Computed values

* tetragonal PbHfO2S [P4/mmm]: PBEsol volume 17.1 Å³ per atom
* tetragonal ordered Sr0.5Ba0.5ZrO3 [P4/mmm]: PET-OMat-S (machine-learned potential) volume 14.9 Å³ per atom